DFT results

* γ-MoC (P-6m2): SevenNet-l3i5 (machine-learned potential) volume 10 Å³/atom